Calculated properties

monoclinic Cu₂CdSiSeS₃ [#8]
functional: r²SCAN
bulk modulus K: 78 GPa

triclinic FeCr₂TiO₆ [#1]
functional: r²SCAN+U
bulk modulus K: 213 GPa

orthorhombic Sm₆Co₂Ga [#71]
functional: r²SCAN
bulk modulus K: 49 GPa

MoNiIr2 [Pmmn]
functional: r²SCAN
bulk modulus K: 323 GPa